Within HSE06, the complex formed by an aluminum-for-gallium substitution and a zinc monovacancy in IGZO (InGaZnO4) (P2/m) (chemically ordered alloy) (remark: the host may rearrange around Al_Ga–v_Zn(+1); a lower state of Al_Ga–v_Zn(+1) may be missing; Al_Ga–v_Zn can rearrange into a lower defect; the host may rearrange around v_Zn(+1); a lower state of v_Zn(+1) may be missing) is found to have a complex binding energy for Al_Ga⁰ + V_Zn¹⁺ ⇌ (Al_Ga-V_Zn)¹⁺ (positive means attraction) of 0.04 eV.

Within HSE06, the complex formed by a sodium-for-copper substitution and a copper monovacancy in cuprous oxide (Cu2O) (Pn-3m) is found to have a complex binding energy for Na_Cu⁰ + V_Cu¹⁻ ⇌ (Na_Cu-V_Cu)¹⁻ (positive means attraction) of 0.89 eV.

C on N's site in Hf3O3N2 (Cm) (site 2a at 0.56 0 0.36) was studied in r2SCAN with HSE06 band edges (remark: further charges may be stable), where its luminescence band width at 300 K for capture of an electron by the defect with charge 0 equals 0.54 eV.

Within r²SCAN, Ba3Si6O12N2 (P-3) is found to have a computed min. direct gap of 5.59 eV.

Within r²SCAN, a (110)-oriented surface of Heusler Co2TiGa (outermost layer Co2TiGa, subsurface Co2TiGa) is found to have a Δz of surface Co (positive away from the slab center) of -0.07 angstrom, a Δz of surface Ga (positive away from the slab center) of 0.06 angstrom and a Δz of surface Ti (positive away from the slab center) of -0.05 angstrom.

FeO3 (C2/m) was studied in r2SCAN+U+rVV10, where its nearest-neighbour O–O distance equals 1.20 angstrom and its closest Fe–O contact distance equals 1.79 angstrom.

A neutral barium monovacancy in BaHo2PdO5 (P4/mbm) (Ba-rich) was studied in r²SCAN, where its formation energy of the unrelaxed defect equals 8.57 eV.

Within r²SCAN, a (01-12)-oriented surface of SrGa3(BO3)4 (R32) (outermost layer half a plane of O, subsurface GaB, half a plane of O and O) is found to have a Δz of surface O (positive away from the slab center) of -0.18 angstrom.

A gallium monovacancy in AgCd2GaS4 (I-42m) was studied in r2SCAN with HSE06 band edges (remark: further charges may be stable), where its (3+/2+) charge transition level above the VBM equals 0.21 eV, its (3+/2+) charge transition level below the CBM equals 1.89 eV, its (2+/1+) charge transition level above the VBM equals 0.40 eV, its (2+/1+) charge transition level below the CBM equals 1.71 eV, its (1+/0) charge transition level above the VBM equals 0.68 eV and its (1+/0) charge transition level below the CBM equals 1.42 eV.

The complex formed by a hydrogen interstitial and a hydrogen interstitial in anatase (titanium dioxide) was studied in HSE06, where its complex binding energy for Fermi level at the host's own trapped hole's level (positive means attraction) equals 0.00 eV, its complex binding energy for E_F = E_v + E_g/2 (positive means attraction) equals 0.00 eV, its complex binding energy for n-type limit, E_F = E_c (positive means attraction) equals 0.00 eV and its complex binding energy for neutral pair from neutral constituents (positive means attraction) equals 0.00 eV.

A fluorine-for-oxygen substitution in SrSnTeO6 (P312) was studied in r2SCAN with HSE06 band edges, where its number of unpaired electrons (q = +1) equals 0.00, its number of unpaired electrons (q = 0) equals 1 and its number of unpaired electrons (q = -1) equals 0.00.

Within r2SCAN+rVV10 with HSE06 band edges, a lithium-for-cadmium substitution in ordered Mg0.25Cd0.75Te (Amm2) (Wyckoff site 4e at 0.5, 0.25, 0.25, growth conditions giving the lowest defect formation energy) is found to have an E_form at the VBM (q = +1) of 1.26 eV, an E_form at the VBM (q = 0) of 1.11 eV and an E_form at the VBM (q = -1) of 1.18 eV.